5-micron film of 2H AlN doped to a level of 7 x 10^15 per cm³ by GGA-PBEsol => formation enthalpy from the binaries 0.0 meV/atom
5 µm thick 3C-AlGaN$_{2}$ layer with a doping concentration of 1 × 10¹⁷ cm⁻³ by GGA-PBEsol => formation enthalpy from the binaries 16.0 meV/atom
GaIn3As4 at −0.7% strain by GGA-PBEsol => formation enthalpy from the binaries 13.2 meV/atom
10 µm of 2H-C, doped to 5e15 cm⁻³ by GGA-PBEsol => formation enthalpy from the binaries 22.8 meV/atom
layer of GaIn$_{3}$P$_{4}$ 1.4 micrometers thick with 2.2 × 10¹⁶ dopants per cubic centimeter by GGA-PBEsol => formation enthalpy from the binaries 16.0 meV/atom
0.7 µm Al$_{3}$InAs$_{4}$ film with a doping density of 1 × 10^15 cm^-3 by GGA-PBEsol => formation enthalpy from the binaries 8.6 meV/atom
4H-GaN with a thickness of 15 µm and a doping density of 8 × 10^15 cm^-3 by GGA-PBEsol => formation enthalpy from the binaries 3.4 meV/atom
1.4 µm AlGaAs$_{2}$ film with a doping density of 1 × 10^15 cm^-3 by GGA-PBEsol => formation enthalpy from the binaries 4.4 meV/atom
1.7 µm Ga$_{4}$AsP$_{3}$ film with a doping density of 1 × 10^15 cm^-3 by GGA-PBEsol => formation enthalpy from the binaries 6.5 meV/atom
Ga$_{3}$InSb$_{4}$ (strain: +1.2%) by GGA-PBEsol => formation enthalpy from the binaries 13.3 meV/atom
17 um 3C-BN with 2E15/cm3 doping by GGA-PBEsol => formation enthalpy from the binaries 0.0 meV/atom
1.52 µm (GeSi)(Si) film with a doping density of 2 × 10^15 cm^-3 by GGA-PBEsol => formation enthalpy from the binaries 7.9 meV/atom
In$_{2}$AsP (strain: −2%) by GGA-PBEsol => formation enthalpy from the binaries 5.9 meV/atom
1.04 µm of AlAs, doped to 5e15 cm⁻³ by GGA-PBEsol => formation enthalpy from the binaries 0.0 meV/atom
GaInSb$_{2}$ structure by GGA-PBEsol => formation enthalpy from the binaries 15.6 meV/atom
GaSb (strain: +1.8%) by GGA-PBEsol => formation enthalpy from the binaries 0.0 meV/atom
8-µm-thick 2H-SiC drift layer doped to 3 × 10¹⁶ cm⁻³ by GGA-PBEsol => formation enthalpy from the binaries 0.6 meV/atom
1.5 µm Ga$_{2}$AsP film with a doping density of 1 × 10^15 cm^-3 by GGA-PBEsol => formation enthalpy from the binaries 8.4 meV/atom
4H-BP with a thickness of 9 µm and a doping density of 2 × 10^15 cm^-3 by GGA-PBEsol => formation enthalpy from the binaries 2.0 meV/atom
AlGa$_{2}$InSb$_{4}$ (strain: +1.4%) by GGA-PBEsol => formation enthalpy from the binaries 12.7 meV/atom
0.7 µm Al$_{3}$InP$_{4}$ film with a doping density of 1 × 10^15 cm^-3 by GGA-PBEsol => formation enthalpy from the binaries 8.6 meV/atom
GaIn$_{3}$As$_{3}$P (strain: −2%) by GGA-PBEsol => formation enthalpy from the binaries 33.9 meV/atom
0.6 µm of GeSi, doped to 1e15 cm⁻³ by GGA-PBEsol => formation enthalpy from the binaries 14.4 meV/atom
InSb at −1.5% strain by GGA-PBEsol => formation enthalpy from the binaries 0.0 meV/atom